{"formula": "Hf3Ti2TaN6", "sg": "R3m", "xc": "r²SCAN", "bulk modulus B [GPa]": 287}
{"formula": "orthorhombic CoBeB3 (cobalt beryllium boride)", "sg": "Pmn21", "case": "spin-orbit: if heavy", "xc": "isotropic Eliashberg theory in r2SCAN", "T_c from the isotropic Eliashberg equations using r2SCAN with any SOC correction applied [K]": 28.7}
{"formula": "cubic VCrAlGe (vanadium chromium aluminum germanide)", "sg": "F-43m", "xc": "r2SCAN, at 300 K with vibrations", "vibrationally corrected r²SCAN volume at 300 K [Å³ per atom]": 14.95}
{"formula": "WC-type RuB", "xc": "r²SCAN", "E_form [eV per atom]": -0.4}
{"formula": "Ba4ZnGaN4", "sg": "C2/m", "xc": "optB86b-vdW", "volume [Å³ per atom]": 22}
{"formula": "cubic NF3", "sg": "Fd-3", "xc": "rev-vdW-DF2", "magnetic moment [Bohr magnetons per atom]": 0.0}
{"formula": "orthorhombic KBaMg2GeBi", "sg": "Pmma", "case": "temperature: 300", "xc": "Boltzmann equation in PET-MAD, on a structure that the potential relaxed and DFT didn't", "proportion of lattice thermal conductivity due to interband phonon tunnelling at 300 K (Boltzmann transport, machine-learned interatomic potential) [%]": 3.68, "four-phonon scattering rate normalized to the total rate for heat-carrying phonons at 300 K (BTE with MLP force constants) [%]": 7.0, "thermal-conductivity-weighted median phonon mean free path at 300 K from the BTE with a machine-learning interatomic potential [nm]": 32.2, "lattice thermal conductivity along the a axis at 300 K from the Boltzmann transport equation with a machine learning interatomic potential [W/(m K)]": 2.34, "phononic thermal conductivity κ_ph parallel to the crystallographic b axis at 300 K from the BTE with a machine learning potential (MLP) [W/(m K)]": 2.10, "κ_ph ∥ c (300 K, BTE, ML potential) [W/(m K)]": 1.15}
{"formula": "K2TlY2ScS6", "sg": "C2/m", "xc": "B3LYP", "calculated direct band gap [eV]": 3.85, "D_calc [g/cm³]": 3.70, "energy relative to the most stable decomposition products [meV per atom]": 8}